Calculated properties

When Ni replacing Au in Zn4AuRh3 in Pmmm (site fraction 1/4) is calculated with GGA-PBEsol, the substitution energy E_sub is 0.18 eV.
When As replacing Se in PbSe2 in I4/mcm (site fraction 1/16) is calculated with HSE06 hybrid DFT (remark: doubtful), the substitution energy E_sub is 1.02 eV.
We ran SevenNet-0+D3(BJ) (machine-learned potential) on N substituting for O in Ba2RuInO6 in Fm-3m (1 in 18) (remark: not the ground state) and found that its substitution energy E_sub is 3.56 eV.
We ran SOGGA11 on Y replacing Sn in SnTi2 in P63/mmc (site fraction 1/12) (remark: doubtful: it includes the strain energy of another functional's geometry) and found that its substitution energy E_sub is 2.80 eV.
We ran r2SCAN meta-GGA on Al replacing Cu in stannite SnZnCu2Se4 (site fraction 1/8) and found that its substitution energy E_sub is -0.11 eV.
When As substituting for O (site 5 of 6) in Sr4Hf3TiO12 in P-1 (1 in 24) is calculated with HSE06 hybrid DFT (remark: doubtful: it includes the strain energy of another functional's geometry), the substitution energy E_sub is 8.38 eV.
We ran HSE06 hybrid DFT on Cu replacing Fe in FeW2B2 in P4/mbm (site fraction 1/6) and found that its substitution energy E_sub is 0.82 eV.
When P substituting for S (site 5 of 6) in Zn7S6Te in P1 (1 in 12) is calculated with r²SCAN+SOC (remark: doubtful), the substitution energy E_sub is 2.15 eV.